{"compound": "orthorhombic Bi3GeS6", "space_group": "Cmc21, no. 36", "method": "r2SCAN+rVV10", "dNN(Ge–S) [Å]": 2.21, "dNN(Bi–S) [Å]": 2.72}
{"compound": "tetragonal BaRhB (barium rhodium boride)", "space_group": "P4/nmm, no. 129", "method": "r2SCAN+rVV10", "dNN(Rh–B) [Å]": 2.12, "dNN(Ba–Rh) [Å]": 3.37}